Calculated properties

| Crystal | Case | Method | Remark | log10 of the rate constant from the adsorbed state in s⁻¹ at 250 °C |
|---|---|---|---|---|
| clean TiN (100) facet | reaction pyrrole → C4H4N* + H* (by C-H scission, with the H going to the surface's N), 1.16 nm² supercell, gas pressure 10 Pa | transition-state theory on optB88-vdW//r2SCAN+rVV10 | r2SCAN+rVV10 missed its lab check on sticking probabilities; its electronic state is in doubt; with estimated vibrations | 1.2 |